DFT results

At the LDA level, CuOSc2 (space group R3m) (+3% (0001) biaxial strain, out-of-plane dimension fixed) shows a near-Fermi-level density of states (DOS, window half-width ≈ 0.2 eV) of 0.787 states/eV per atom, a ⟨v_F⟩ of 2.307 10⁵ m/s, a ΔE vs. the undeformed cell of 20.86 meV per atom and a direction-averaged in-plane stress σ_ip (positive for tension) of 7.623 GPa.

At the HSE06 level, Sc2AsTe (space group P63/mmc) (-3% biaxial strain in the (0001) plane) shows a near-Fermi-level density of states (DOS, window half-width ≈ 0.2 eV) of 0.430 states/eV per atom, a ΔE vs. the undeformed cell of 19.65 meV per atom and a direction-averaged in-plane stress σ_ip (positive for tension) of -4.748 GPa.